First-principles data

Q: What does r2SCAN give for an In atom (bonded to 6 O; to 5 O without the defect; 2.63 Å from the defect) at interstitial H (charge +1; as a hydroxyl; nearest metals In at 2.6 Å, In at 2.6 Å, In at 2.6 Å, In at 2.7 Å and Zn at 2.8 Å) in amorphous In-Zn-O with In:Zn = 2:1 (remark: such values missed their lab check, which had only other elements; a learned potential made the glass; includes a lasting rearrangement of the glass)?
A: The QCC C_Q for In-115 is 112 MHz and the EFG asymmetry parameter η is 0.53.

Task: estimate the HSE06 ΔSCF on r2SCAN+rVV10 geometries result for an N atom (in a molecule with no bond to the surface; bonded to H, C and N; donating an H bond to O) of intact adsorbed 1,2,4-triazole on (OH + H)/Si(100)-(2×1) (one pair per dimer, all OH on one side of the row) (coverage 0.85 per nm²) (remark: the surface is metastable, as it has a lower form).
Answer: N 1s binding energy (referenced to the vacuum level of the adsorbate-free surface, calibrated to one measured line) 405.95 eV

Task: estimate the r2SCAN on HSE06 geometries result for the point defect Bi_Si in sinoite (disilicon dinitride oxide) (charge 0, spin 1/2, about C1 symmetry, nucleus: N with 2 Si at 1.70 to 1.71 Å and 1 Bi at 2.10 Å, 3.35 Å from the atom with the most spin).
Answer: C_Q(¹⁴N) -2.42 MHz and site spin magnetisation (Voronoi-cell integration) 0.086 electrons

Q: What does r2SCAN+rVV10 give for the reaction Al(CF3COO)* + 2 F* → Al vacancy + AlF2(CF3COO)(g) at a top Al atom (originally bonded to 6 F) on sixfold-coordinated site on the α-AlF3 (01-12) surface (1.92 nm² cell) (remark: not checked against measurements)?
A: The etch product desorption energy is 6.59 eV.

Q: What does RPBE on r2SCAN geometries give for the point defect Mo_Ti in orthorhombic titanium disilicide [Cmcm, #63] (remark: not checked against measurements)?
A: The solution energy of Mo relative to bulk Mo and bulk Ti is 1.22 eV.

Q: What does transition-state theory on HSE06-D3(BJ)//r2SCAN+rVV10 give for the etch step (*N)2(*NH)SiF + HF(g) → (*N)2SiF2···*NH2 (HF adding across the Si-N back bond (to *NH); biaxially strained by -2%) on β-Si3N4(0001) surface with 6.0 NH2 groups and 6.0 NH groups per nm² (1.44 nm² cell) (remark: r2SCAN+rVV10 missed its lab check on barriers; a lower path may exist)?
A: The log base 10 of the per-second reaction rate constant of the adsorbed species at 25 °C is -14.8, the log base 10 of the per-second reaction rate constant of the adsorbed species at 250 °C is -3.0 and the log base 10 of the per-second reaction rate constant of the adsorbed species at 600 °C is 3.3.

Task: estimate the HSE06 on r2SCAN+rVV10 geometries result for a bilayer of GaSe-type GaInTe2 (Te-Ga-In-Te from the bottom) in AbbA BaaB stacking (sites lettered from the bottom, anions in capitals) (remark: not checked against measurements).
Answer: theoretical bandgap 1.52 eV

Task: estimate the RPBE//r2SCAN+rVV10 result for the reaction NH3(g) + CH3* → NH2* + CH4(g) (exchange with a surface group; the molecule's H atom bonds to the surface group's C atom, and the rest of the molecule stays on the surface) at a surface Ga atom on otherwise H-covered Al0.5Ga0.5N(0001) (H on three top atoms in four, a neighbouring Ga bears H, 1.02 nm² cell) (remark: not checked against measurements; one random arrangement of the alloy).
Answer: E_act (adsorbed reactants → TS) 1.50 eV, ΔE‡ relative to separated reactants -0.11 eV and E_a,rev (from adsorbed products) 0.66 eV